compound; symmetry; theory; permittivity at 633 nm (ε1); permittivity at 633 nm (ε2)
HfTi2Mn; Immm; r²SCAN; 9.3; 31
LaAu5; F-43m; r²SCAN; -5.0; 10
Hf3RhPd2Ga3; P-6; r²SCAN; 11; 26
AgAuTe; F-43m; r²SCAN; 9.4; 8.1